Within PBEsol with a finer k-mesh on r2SCAN+rVV10 geometries, a polar tetragonal (P4mm) PbZr0.5Ti0.5O3(001) slab between the (001) faces of two short-circuited vanadium electrodes (17 cation planes thick, ending in (Zr,Ti)O2, ordered alloy, bcc V strained to fit the film, abrupt single-domain model) (remark: the same calculation in HSE06 missed its lab check; the electrode is strained by up to 5.3%; carriers spilled into the film in r2SCAN+rVV10, so barriers and fields reflect a pinned band edge, not the interface; electrons in the film probably pin an interface's barrier) is found to have an electron Schottky barrier height with polarization pointing away from the interface of 0.12 eV, an electron injection barrier at the electrode to which the polarization points of -0.12 eV, a Schottky barrier for holes ΦBp (P away from the contact) of 2.27 eV and a p-type Schottky barrier with polarisation pointing towards the interface of 2.50 eV.
CoCp(CO)2 adsorbed on Co/Si-terminated CoSi(100) precovered with 5.1 CH3 per nm² (periodic surface cell of 1.56 square nanometres) was studied in rev-vdW-DF2 (remark: this method missed its lab check on clean surfaces), where its Ead (negative = bound) equals -1.75 eV and its weakening of adsorption relative to the clean surface (positive if weaker) equals 0.47 eV.
Within r2SCAN ΔSCF, a Zn atom (neighbours O at 1.91, 1.96 and 2.07 Å; H at 1.60 Å; nearest metal Zn at 2.82 Å; 1.6 Å from the defect) at an O vacancy with one H 2.3 Å away (charge -1; as H on metal; the missing O was bonded to 1 In and 3 Zn; the metals nearest to the vacant site are In at 1.5 Å, Zn at 1.7 Å, Zn at 1.9 Å, Zn at 2.4 Å and Zn at 3.4 Å) in amorphous InZnO_x (In/Zn = 1/1) (remark: not checked against measurements; a learned potential made the glass; it may ionize in a larger cell; metals trap two of the electrons, and in HSE06 such forms are almost never as stable as charge +1; without the cell's charged background, about 0.2 eV higher per unit of positive charge) is found to have a zinc 2p core-level binding energy minus its mean value in the film without defects of -0.10 eV.
Within RPBE on rescaled r2SCAN geometries, the Al_Cu–W_Cu defect pair in copper (Cu) (No. 225) (supercell with 108 lattice sites) (remark: not checked against measurements; may not be converged with the k-mesh; only an order of magnitude, with no vibrational entropy) is found to have an equilibrium log₁₀[c_pair/(c1 c2)] in dilute solution at 100 °C (c1 and c2 for unpaired atoms, all concentrations per host atom) of 2.6 and an equilibrium log₁₀[c_pair/(c1 c2)] in dilute solution at 400 °C (c1 and c2 for unpaired atoms, all concentrations per host atom) of 2.2.
Within BEEF-vdW on rev-vdW-DF2 geometries, an ordered monolayer of the carboxylic acid C11H5F17O2 (R-COOH → RCOO* + H*, R = 1H,1H,2H,2H-perfluorodecyl, H* on a surface anion) on clean wz-ZnO(10-10) surface (molecular coverage 1.99 nm⁻², 1 per periodic cell) (remark: this kind of calculation missed its lab check; such changes were mostly too negative) is found to have a surface-dipole contribution to the work function change on coating (vacuum-level step, no band bending) of -0.29 eV.
Mo interstitial in a-Ga2O3 (charge state q = +3, electron chemical potential at midgap, average over the cells' most stable sites) was studied in r2SCAN meta-GGA (remark: not checked against measurements; a learned potential made the glass; charge or spin leaves the guest in some cells), where its formation energy in the Mo-rich limit (bulk Mo reference) equals -2.58 eV.
The cobalt interstitial in rhombohedral lanthanum aluminum oxide was studied in r2SCAN with HSE06 band edges (remark: a lower state may be missing), where its zero-phonon line for electron capture in charge state +2 equals 3.30 eV, its lattice reorganization energy λ (e⁻ capture, initial q = +2) equals 1.01 eV, its avg. phonon energy (e⁻ capture at q = +2) equals 67 meV, its Huang–Rhys factor (lower bound) for electron capture in the +2 charge state equals 15.0, its classical electron capture barrier ΔEb (initial charge +2) equals 1.29 eV and its PL FWHM (300 K, electron capture, initial charge +2) equals 0.66 eV.
Within r2SCAN ΔSCF on r2SCAN+rVV10 geometries, a surface O atom (bonded to 3 Hf, and to Nb of the adsorbate; 0.4 Å below the adsorbate-free surface's top heavy atom) beside reacted NbCl5 (split into Cl4Nb (on Hf and O) and Cl (on Hf)) on pristine monoclinic HfO2(-111) (areal coverage of 0.76 per square nanometer) (remark: its lab check passed, but had no case like this; other products may be lower) is found to have an O 1s BE (vs. E_vac of the adsorbate-free surface, one-point calibration to experiment) of 535.90 eV, an O 1s relative binding energy (substrate line set to zero) of 0.41 eV, an initial-state contribution to the O 1s core-level shift relative to the substrate peak of 0.51 eV and a relaxation contribution to the O 1s chemical shift with respect to the substrate peak of -0.10 eV.